the aqueous cleavage of the Si-O bond of Si(NHSiH3)(OSiH3)(OH)-OSiH3 (a cluster model of silicon oxynitride) by HF, 3 further explicit waters, etchant at 1 mol/L, an alternative to the lowest path found, associative path | r2SCAN-D4/SMD//B3LYP-D4 (remark: this method missed its lab check; a structure keeps a stray imaginary mode) | Δ‡G at 25 °C (greatest increase from the reactants or any preceding local minimum): 53.0 kJ mol⁻¹